Simulation summary

Q: What does r²SCAN give for Hf2SnC [R3m]?
A: The ⟨V_Bader⟩(Hf) is 14.1 Å³, the ⟨V_Bader⟩(Sn) is 27.3 Å³ and the ⟨V_Bader⟩(C) is 14.0 Å³.